Ba2SbSe3 (No. 71); r2SCAN+rVV10; density of states at the Fermi level with spin-orbit coupling: 0.17 per eV per atom